Computed values

PET-OMat-S (machine-learned potential) predicts that monoclinic Cd3ZnSe3Te (space group Pm) has a volume of 29.8 Å³ per atom. r²SCAN predicts that cubic La3AlS (space group Pm-3m) has a volume of 33.0 Å³ per atom. PET-MAD-S 1.6 (machine-learned potential) predicts that FeB-type TiSi (space group Pnma) has a lowest optical phonon at the zone centre (negative if imaginary) of 163.5 cm⁻¹. HSE06 gives Mn2FeAl (space group P4/mmm) (remark: doubtful: it relaxed to a cell whose proportions differ from the given one's by over 8%) a lowest optical phonon at the zone centre (negative if imaginary) of 191.2 cm⁻¹.